Simulation summary

formula & space group & case & functional & remark & result \\
\hline
In$_{2}$LaMgZn & I$\bar{4}$m2, no. 119 & - & optB88-vdW & - & density of states within about 0.4 eV of the Fermi level 0.386 states/eV per atom \\
AsNbP$_{2}$Ta$_{2}$ & Amm2, no. 38 & - & OFR2 & - & density of states within about 0.2 eV of the Fermi level 0.173 states/eV per atom \\
Rh$_{2}$Sb(100) surface & Pnma, no. 62 & 5.7 Å thick layer & r2SCAN+D3(BJ)-ATM & - & density of states within about 0.4 eV of the Fermi level 0.935 states/eV per atom \\
Mo$_{2}$NbW$_{5}$ & C2/m, no. 12 & neutral H interstitial, supercell size: 24 atoms & GAM & - & density of states within about 0.4 eV of the Fermi level 0.417 states/eV per atom \\
8H-CSi & - & Pd replacing Si (site 1 of 4), 12.5% Pd-doped & B3PW91 & - & calculated gap between filled and empty levels 0.000 eV \\
MnPt$_{6}$Y & P4/mmm, no. 123 & neutral H interstitial, supercell size: 32 atoms & PBEsol & - & density of states within about 0.4 eV of the Fermi level 0.703 states/eV per atom; spin polarisation near the Fermi level 19.10 %; net spin moment of the cell 16.18 μB; largest spin moment on one atom 3.822 μB \\
CuAsO4 & I41md & (110) surface, 9.0 Å film & r2SCAN & - & electron affinity 7.61 eV \\
Al$_{8}$Ru(110) surface & I4/mmm, no. 139 & 11.9 Å thick layer & r2SCAN+SOC & - & work function 4.63 eV \\
BiO$_{2}$Sc$_{2}$(101) surface & I4/mmm, no. 139 & 7.0 Å thick layer & PBEsol & doubtful: the k-mesh, or the interpolation on it, may be too coarse & work function 3.04 eV \\
NbS$_{6}$V$_{2}$ & Cm, no. 8 & - & rVV10 & - & net moment 0.29 μB per atom \\
anatase HfO$_{2}$(110) surface & - & 7.0 Å thick layer & r2SCAN & - & ionization potential 6.17 eV \\
In2AlAs2Sb & C2/m & - & HSE06 & - & density of states within about 0.4 eV of the Fermi level 0.341 states/eV per atom \\
GaInO$_{6}$W(100) surface & P$\bar{4}$2$_{1}$m, no. 113 & 4.7 Å thick layer & r2SCAN & - & ionization potential 7.76 eV \\
Ti2Ni-type Hf$_{2}$Pt & - & Ti replacing Hf (14-fold site), 1 in every 16 substituted & HSE06 & doubtful: it includes the strain energy of another functional's geometry & substitution energy 0.29 eV \\
ordered Sc$_{0.5}$In$_{0.5}$N & C2/c, no. 15 & Ge replacing In, 1 in every 8 substituted & HSE06 & - & calculated widest gap near the Fermi level 1.256 eV; calculated gap between filled and empty levels 0.000 eV \\
LaIr2GeSi & I4mm & (100) surface, 16.5 Å film & vdW-DF3-opt2 & - & work function 4.33 eV \\